Calculated properties

DFT-PBEsol run on V2SbTeS(010) slab (No. 11), d_slab = 9.9 Å finished: surface energy = 1.04 J/m2
PBE+D3(BJ) run on HfSnS2Se2 (No. 6) finished: cell length a = 5.973 Å, b lattice parameter = 3.675 Å, c lattice constant = 6.534 Å